First-principles data

## WNi6Cu in P4/mmm, No. 123
r2SCAN results
states at Fermi level with spin-orbit coupling: 0.60 per eV per atom
cohesive energy with spin-orbit coupling: 4.88 eV/atom